Simulation summary

When a shorted MIM capacitor with Pt(110) electrodes and a tetragonal (P42/nmc) HfO2(100) dielectric (8 cation planes thick, clamped to the polar phase's lattice, pseudocubic indices, fourfold axis in the plane along the polar phase's long axis, fcc Pt strained to fit the film, abrupt single-domain model) is calculated with r2SCAN+rVV10 (remark: not checked against measurements; the electrode is strained by up to 6.2%; the film didn't stay uniform, so its phase and any polarization are only the starting ones; an electrode reconstructed; an electrode reconstructed in the reference capacitor), the energy measured from that of the same MIM capacitor with a polar film is 70 meV per formula unit.